Computed values

TiPdSi [P21/m] was studied in DFT (r2SCAN), where its nearest-neighbour bond length d(Pd–Si) equals 2.38 Å and its nearest-neighbour bond length d(Ti–Si) equals 2.60 Å. Within DFT (r2SCAN), tetragonal HfMnAl2 [#123] is found to have an unscreened Drude plasma energy of 3.43 eV, a lowest plasmon energy of 16.67 eV, a −ε1/ε2 at 633 nm of 0.07, a solar absorptance at zero transmittance of 42 %, a visible light transmission (VLT) through a 10 nm film of 26 % and an absorptive part ε2 of the interband dielectric function averaged from 800 to 2500 nm of 43. Within DFT (r2SCAN), MgGa2Bi [P4/mmm] is found to have a wavelength of the reflectance dip of 580 nm and a minimum reflectance of the dip of 73 %. Within r²SCAN+rVV10, monoclinic C5H6ClN3O [#14] is found to have an electron DOS mass mde of 9.0 m_e, an effective DOS Nc (T = 300 K) of 6.7e+20 cm⁻³, an energy of the next conduction band above the lowest one of 0.00 eV, a hole effective mass mh* of 7.4 m_e, a density of states effective mass of holes of 7.2 m_e and a valence band effective density of states Nv at 300 K of 4.8e+20 cm⁻³. hexagonal Y4P3Te [#194] was studied in DFT (r2SCAN), where its lightness in the CIE L*a*b* color space equals 63, its a* coordinate in CIELAB color space equals -1, its b* coordinate in CIELAB colour space equals -6 and its chroma C* equals 6. Within r²SCAN shifted to the HSE06 gap, rhombohedral ordered NaIn0.75Ga0.25O2 [#166] is found to have a n(0) of 1.84, an optical dielectric constant of 3.40, a refractive index at a wavelength of 589 nm of 1.88, a Δn(λ → ∞) of 0.078, a 589 nm birefringence of 0.084 and a νd of 31. Within r²SCAN+U, Mn2P4O13 [P21/c] is found to have an electron DOS mass mde of 12 m_e, an effective DOS Nc (T = 300 K) of 1e+21 cm⁻³, an E(next same-spin CB) − E(lowest CB) of 0.00 eV, a density of states effective mass of holes of 15 m_e, a valence band effective density of states Nv at 300 K of 1.5e+21 cm⁻³ and a splitting between the top valence band and the next same-spin band of 0.00 eV. Y8Ge5Se [I-4] was studied in DFT (r2SCAN), where its bulk resistivity times mean free path along the axis where the product is largest equals 45.9 ×10⁻¹⁶ Ω m² and its transport spin polarization equals 91 %.